{"formula": "film of Os(0001) on LaScO₃(001)", "xc": "r2SCAN+rVV10", "interfacial distance [Å]": 1.80}
{"formula": "In(101) on TiO2(101) (anatase structure)", "xc": "r2SCAN+rVV10", "interfacial distance [Å]": 2.49}
{"formula": "Pt(111) on BaWO4(001) (scheelite structure)", "xc": "r2SCAN+rVV10", "interfacial distance [Å]": 2.26}
{"formula": "Y(0001) on Ta2O5(111) (B-type pentoxide structure)", "xc": "r2SCAN+rVV10", "interfacial distance [Å]": 0.62}
{"formula": "film of In(101) on Sr-terminated SrSnO₃(010)", "xc": "r2SCAN+rVV10", "interfacial distance [Å]": 2.76}
{"formula": "film of Ta(110) on N-terminated ε-TaN-type TaN(112̄1)", "xc": "r2SCAN+rVV10", "interfacial distance [Å]": 0.96}
{"formula": "film of Na(110) on BeAl₂O₄(101)", "xc": "r2SCAN+rVV10", "interfacial distance [Å]": 1.37}
{"formula": "film of Ti(0001) on Li₂O(111)", "xc": "r2SCAN+rVV10", "interfacial distance [Å]": 2.51}